Calculated properties

According to GW (G₀W₀@r2SCAN), BiAl3Ga12P16 in I-43m (start: r²SCAN) has a calculated band gap of 1.10 eV. At the r2SCANh level, perovskite RuYO3 shows a net magnetic moment μ of 0.00 μB/atom. According to HSE, TiMn3Ba4O12 in R-3m has a calculated lowest direct bandgap of 3.64 eV. According to r²SCAN, TaTiFeO6 in P42nm has a heat of formation of -2.76 eV per atom. According to r²SCAN, Ni8GeSi7 in P-1 has an elongation of the crystal's equilibrium form of 1.13, an equilibrium morphology flatness of 1.04, a mean specific surface energy of the Wulff polyhedron of 1.78 J m-2, an energy of formation of a 5 nm nanocrystal of -0.274 eV per atom and a sphericity of the Wulff shape of 0.95. According to r²SCAN, TiCu3LiTe4 in P-43m has a heat of formation of -0.54 eV per atom. According to HSE, InCdAsS in R3m has a calculated band gap of 0.86 eV. According to r²SCAN, a neutral Se vacancy (V_Se) in AlMg2CuSe4 in I-42m has a total magnetic moment difference (cell with one vacancy minus perfect cell) of 0.00 μB. According to r²SCAN, CaGeB2O6 in R-3 has a heat of formation of -2.60 eV per atom. According to r²SCAN, Sn7Pt8AgS8 in P1 has a volume of 19.4 Å³/atom. At the r²SCAN level, the (105) surface of TaBe8Sn7As16 in I-4 shows a surface energy of 0.82 J m-2. According to HSE, BiGd3O4Br4 in Amm2 has a calculated lowest direct bandgap of 4.86 eV and a calculated electronic band gap E_g with SOC included of 4.36 eV. According to r²SCAN, GaSc2P in Cmcm has a compression modulus of 88 GPa. At the r²SCAN level, the (001) surface of Bi5PS6 in C2/m (remark: perhaps lowered by a distortion) shows a surface energy of 0.35 J m-2. According to r²SCAN, Zr9C2N4 in P-3c1 has a net magnetic moment μ of 0.04 μB/atom. At the HSE level, InSiS3 in P-31m shows a calculated band gap of 2.11 eV. At the HSE level, SiSe2 in P21/c shows a calculated lowest direct bandgap of 3.09 eV and a calculated electronic band gap E_g with SOC included of 3.07 eV. In experiments on SiSe2 (phase not stated), the band gap is 2.4 eV. At the r²SCAN level, PbGaO(BO3) in Pnma shows a density ρ of 6.79 g/cm³, a decomposition energy ΔE_d (compound minus competing phases) of -26 meV atom⁻¹ and an E_coh per atom of 5.41 eV per atom. At the r2SCAN+U level, Mn5Li2Si5O16(01-2) surface in P1 (remark: may be polar) shows a surface energy of 0.98 J m-2. According to r²SCAN, Ni7Li5O12 in C2 has a calculated band gap of 0.52 eV. According to HSE06 with spin-orbit coupling where it matters, over all directions, Sr3B2O6 in R-3c has an average electron effective mass of 0.47 mₑ. According to r²SCAN, CaSrSiO4 in Pnma has a modulus of elasticity in shear of 44 GPa and a modulus of elasticity in tension of 113 GPa. According to r²SCAN, Al3Fe4Si in I4/mmm has a density ρ of 5.88 g/cm³, a decomposition energy ΔE_d (compound minus competing phases) of 73 meV atom⁻¹, an E_coh per atom of 4.45 eV per atom and a D(E_F) of 0.67 per eV per atom. According to r²SCAN, Sn2Pd2Sc(012) surface in Pmmn has a WF of 4.07 eV. According to r²SCAN, Cd5TeSe4 in R3m has a volume of 30.0 Å³/atom. At the r²SCAN level, a neutral Mo vacancy (V_Mo) in Mo4Y2O15 in P21/c shows a total magnetic moment difference (cell with one vacancy minus perfect cell) of 2 μB. At the r²SCAN level, Rh6CaSi3As in P-6m2 shows a modulus of elasticity in shear of 87 GPa and a modulus of elasticity in tension of 228 GPa. At the GGA-PBEsol level, PdNi2Te4 in Fd-3m shows a modulus of elasticity in shear of 23 GPa and a modulus of elasticity in tension of 63 GPa. At the r²SCAN level, NiNdSb(310) surface in F-43m (NSP calculation) shows a surface energy of 1.24 J m-2. According to HSE, ScAg6F12 in R-3 has a calculated lowest direct bandgap of 0.25 eV. At the the study of doping limits (r2SCAN, against HSE06's band edges) level, AlHg2CuTe4 in Pmn21 shows an E_C − E_F at the n-type doping limit of 0.26 eV, a p-type pinning energy relative to the VBM of 0.08 eV and a lower of the n-type and p-type doping limits of 0.08 eV. At the HSE level, Mg3V2O8 in R-3m shows a calculated band gap of 4.98 eV. Experiment gives Mg3V2O8 (Cmce) an optical gap of 3.85 eV (fundamental absorption boundary, optical absorption).